Formula	Case	Theory	Remark	Optical effective mass of the undoped host at the same hole concentration in the rigid-band approximation [m0]	Unscreened plasma energy E_p for an equal density of holes in the frozen band structure of the undoped crystal [eV]
BN in the cubic F-43m structure with 6.25% of the B atoms replaced by Mg (5.3×10²¹ cm⁻³)	periodically repeated neutral dopants, lattice constants fixed at the undoped r2SCAN values, no SOC	r²SCAN	the same calculation in HSE06 missed its lab check	0.758	3.11